Computed values

gaseous GeCl2(C2H4), name: dichloro(ethylene)germanium | ωB97M-V//ωB97X-D3(BJ) | C 2p AO contribution to the excess-electron MO (optimized anion): 71 % | Ge 4p AO contribution to the excess-electron MO (optimized anion): 17 % | H 1s AO contribution to the excess-electron MO (optimized anion): 4 % | RMS radius of the excess-electron orbital in the relaxed anion: 2.0 angstrom
gaseous Ir(acac)(C4H6), name: (acetylacetonato)(butadiene)iridium | ωB97M-V//ωB97X-D3(BJ) | C 2p AO contribution to the excess-electron MO (optimized anion): 62 % | O 2p AO contribution to the excess-electron MO (optimized anion): 23 % | H 1s AO contribution to the excess-electron MO (optimized anion): 9 % | proportion of the added electron's orbital lying outside the occupied shells of the free atoms at the optimized anion geometry: 5 % | RMS radius of the excess-electron orbital in the relaxed anion: 2.1 angstrom
gaseous Mo(C6H6)(CO)3, name: (benzene)tricarbonylmolybdenum | ωB97M-V//ωB97X-D3(BJ) | C 2p AO contribution to the excess-electron MO (optimized anion): 81 % | Mo 4d AO contribution to the excess-electron MO (optimized anion): 9 % | proportion of the added electron's orbital lying outside the occupied shells of the free atoms at the optimized anion geometry: 5 % | RMS radius of the excess-electron orbital in the relaxed anion: 2.2 angstrom
gaseous (CF3CO)2O, name: trifluoroacetic anhydride | ωB97M-V//ωB97X-D3(BJ) | C 2p AO contribution to the excess-electron MO (optimized anion): 41 % | O 2p AO contribution to the excess-electron MO (optimized anion): 39 % | C 2s AO contribution to the excess-electron MO (optimized anion): 9 % | proportion of the added electron's orbital lying outside the occupied shells of the free atoms at the optimized anion geometry: 7 % | RMS radius of the excess-electron orbital in the relaxed anion: 1.4 angstrom
gaseous Al(allyl)Me2, name: (allyl)dimethylaluminium | ωB97M-V//ωB97X-D3(BJ) (remark: the ion is at best metastable) | C 2p AO contribution to the excess-electron MO (optimized anion): 80 % | Al 3s AO contribution to the excess-electron MO (optimized anion): 6 % | H 1s AO contribution to the excess-electron MO (optimized anion): 5 % | proportion of the added electron's orbital lying outside the occupied shells of the free atoms at the optimized anion geometry: 4 % | RMS radius of the excess-electron orbital in the relaxed anion: 1.9 angstrom
gaseous IrI(CO)3, name: tricarbonyliodoiridium | ωB97M-V//ωB97X-D3(BJ) | C 2p AO contribution to the excess-electron MO (optimized anion): 40 % | Ir 5d AO contribution to the excess-electron MO (optimized anion): 17 % | O 2p AO contribution to the excess-electron MO (optimized anion): 17 % | I 5p AO contribution to the excess-electron MO (optimized anion): 9 % | C 2s AO contribution to the excess-electron MO (optimized anion): 7 % | proportion of the added electron's orbital lying outside the occupied shells of the free atoms at the optimized anion geometry: 10 %
gaseous ZnCl(acac), name: (acetylacetonato)chlorozinc | ωB97M-V//ωB97X-D3(BJ) | C 2p AO contribution to the excess-electron MO (optimized anion): 63 % | O 2p AO contribution to the excess-electron MO (optimized anion): 23 % | H 1s AO contribution to the excess-electron MO (optimized anion): 9 % | proportion of the added electron's orbital lying outside the occupied shells of the free atoms at the optimized anion geometry: 5 % | RMS radius of the excess-electron orbital in the relaxed anion: 2.1 angstrom
gaseous SiH2(CO), name: carbonyldihydridosilicon | ωB97M-V//ωB97X-D3(BJ) | C 2p AO contribution to the excess-electron MO (optimized anion): 46 % | O 2p AO contribution to the excess-electron MO (optimized anion): 25 % | Si 3p AO contribution to the excess-electron MO (optimized anion): 12 % | proportion of the added electron's orbital lying outside the occupied shells of the free atoms at the optimized anion geometry: 9 % | RMS radius of the excess-electron orbital in the relaxed anion: 1.8 angstrom